Task: estimate the DFT-PBEsol result for TiSiO4 (Pmn21).
Answer: calculated lowest direct band-gap energy E_dir 1.657 eV

Task: estimate the DFT-PBE result for GaAl5As6 (Cm, no. 8).
Answer: cell parameter a 15.05 Å, length of lattice vector b 4.054 Å, unit-cell edge length c 9.670 Å, mass per unit volume 3.827 g/cc, mean NN distance 2.481 Å and β angle of the conventional unit cell 105.8 degrees

Task: estimate the DFT-PBE result for a (10-11) film of CaZn2Sb2 (about 14 Å thick, with Mg for the outermost Zn).
Answer: E_vac − E_VBM 3.5 eV

Q: What does MACE-MPA-0+D3(BJ) (machine-learned potential) give for SiGe3C2O4 (C2, no. 5)?
A: The atomic volume is 12 A^3/atom.

Q: What does DFT (LDA) give for a neutral As-on-In antisite defect in indium arsenide (P3m1, no. 156) (As-rich case, periodic cell with 36 atoms) (remark: doubtful: it includes the strain energy of another functional's geometry)?
A: The formation energy is 1.2 eV.

Task: estimate the PET-OMat-S+D3(BJ) (machine-learned potential) result for a sheet of Sn2S3Se (Pm, no. 6) (3 ML).
Answer: cleaving energy 0.3 J/m^2

Task: estimate the DFT (r2SCAN) result for a neutral O vacancy in NbO (Pm-3m) (24-atom cell).
Answer: mean outward NN displacement Δr around the defect -0.091 Å and max. displacement of host atoms 0.091 Å

Q: What does DFT (r2SCAN) give for Sn on the In site (site 2 of 2) in In3GaP4 (Amm2, no. 38) (1 out of 12) (remark: doubtful: it includes the strain energy of another functional's geometry)?
A: The substitutional energy is 1.3 eV.

Task: estimate the DFT (LDA) result for Ga on the Hg site in KHgAs (P6_3/mmc, no. 194) (1 out of 8) (remark: doubtful: it includes the strain energy of another functional's geometry).
Answer: substitutional energy 0.3 eV

Task: estimate the rev-vdW-DF2 result for Ta2NbN3 (P-6, no. 174) (remark: doubtful).
Answer: N(E) within ~0.4 eV of EF 0.123 states/eV per atom

Q: What does DFT (LDA) give for a sheet of copper(I) iodide (P3m1, no. 156) (2 ML)?
A: The conduction band minimum below the vacuum level is 2.9 eV.
Experiment gives CuI (F-43m) an electron affinity of 3 eV.

Task: estimate the DFT-PBE result for Ga5AlP6 (P3m1, no. 156).
Answer: cell parameter a 3.893 Å and unit-cell edge length c 19.07 Å

Task: estimate the DFT (r2SCAN) result for GaVSe4 (I-4, no. 82).
Answer: E_form -0.6 eV per atom

Q: What does SevenNet-l3i5 (machine-learned potential) give for IrCoSi2(010) (Pmc2_1, no. 26) (t_film = 18.6 Å)?
A: The surface energy per unit area is 2.3 J/m^2.

Task: estimate the DFT (LDA) result for a sheet of β-GaS (P63/mmc) (3 layers).
Answer: cleaving energy 0.2 J/m^2

Q: What does DFT-PBEsol give for Li substituting for Ge in Si3GeC4 (P-43m) (1 in 4) (remark: doubtful: the moment doesn't fit the electron count, so bands are partly filled on this k-mesh)?
A: The total magnetic moment per cell is 1.897 μ_B and the largest on-site spin moment is 0.114 μ_B.

Q: What does DFT-PBE give for HfMg(11-20) (P-6m2, no. 187) (t_film = 4.6 Å)?
A: The mean NN distance is 2.961 Å, the slab thickness between the outermost nuclei is 3.234 Å and the min. internuclear distance is 2.781 Å.

Task: estimate the PET-OMAD-S (machine-learned potential) result for nickel oxide(101) (P4_2/mmc, no. 131) (t_film = 4.9 Å).
Answer: surface energy per unit area 1.1 J/m^2

Q: What does HSE06@PBE give for SnGe2SeTe2(11-20) (P3m1, no. 156) (t_film = 6.3 Å)?
A: The E_vac − E_VBM is 5.2 eV.

Q: What does r2SCAN+D3(BJ) give for a sheet of Bi2InSbTe6 (Pm, no. 6) (1-layer)?
A: The calculated lowest direct band-gap energy E_dir is 1.067 eV.

Task: estimate the MACE-MPA-0 (machine-learned potential) result for MgZnSe2 (P3m1).
Answer: atomic volume 25 A^3/atom

Q: What does DFT (r2SCAN) give for Cd6TeSSe4 (Cm, no. 8)?
A: The mass per unit volume is 5.430 g/cc, the mean NN distance is 2.634 Å, the cell parameter a is 22.63 Å, the length of lattice vector b is 4.365 Å, the unit-cell edge length c is 7.121 Å and the β angle of the conventional unit cell is 90.01 degrees.

Task: estimate the DFT (r2SCAN) result for α-germanium telluride(11-20) (R3m, no. 160) (t_film = 12.5 Å) (remark: doubtful: it includes the strain energy of another functional's geometry).
Answer: surface energy per unit area 0.2 J/m^2

Q: What does DFT-PBEsol give for baddeleyite-type titanium dioxide(001) (t_film = 12.3 Å) (remark: doubtful: the reference from which the result counts may be unsound)?
A: The surface energy per unit area is 1.0 J/m^2.
Measurements on TiO2 (rutile, P42/mnm) find a mean surface energy of 2.2 J/m² (surface enthalpy).

Task: estimate the DFT-PBEsol result for MoSnSi (P3212).
Answer: cell parameter a 4.904 Å and unit-cell edge length c 7.006 Å

Task: estimate the DFT (LDA) result for a sheet of ZrSeTe (P3m1, no. 156) (2 ML).
Answer: N(E) within ~0.2 eV of EF 0.235 states/eV per atom

Task: estimate the SCAN result for SiGeO4 (C222_1, no. 20) (remark: doubtful: it includes the strain energy of another functional's geometry).
Answer: formation energy referenced to the P41212 phases of SiO2 and GeO2 13.36 meV/atom

Q: What does DFT-PBEsol give for the (010) surface of TaWC2 (C2/m) (7.8 Å film)?
A: The surface energy per unit area is 3.1 J/m^2.

Task: estimate the r2SCAN+D3(BJ) result for a sheet of Ga2SeS (C2/m, no. 12) (2 ML).
Answer: me* 0.19 mₑ

Q: What does DFT (r2SCAN) give for a (001) film of barium monosilicide (around 10 Å in thickness)?
A: The N(E) within ~0.2 eV of EF is 0.606 states/eV per atom.

Q: What does PET-OMat-S (machine-learned potential) give for GaAl3B2As4P2 (Cm)?
A: The polycrystalline longitudinal sound velocity is 6.287 km s⁻¹, the polycrystalline shear wave velocity is 3.612 km s⁻¹ and the Debye temperature (elastic) is 446.7 K.

Q: What does DFT-PBEsol give for Cd on the Ga site (site 1 of 2) in ScInGa2O6 (R3, no. 146) (1 out of 8)?
A: The substitutional energy is 4.2 eV.